Computed values

1. Ta3TiW4 [No. 123]: LAK calculated band gap 0.00 eV